Simulation summary

Hf3Ru4Ga in Pmmm
functional: r2SCAN
bulk modulus K: 212 GPa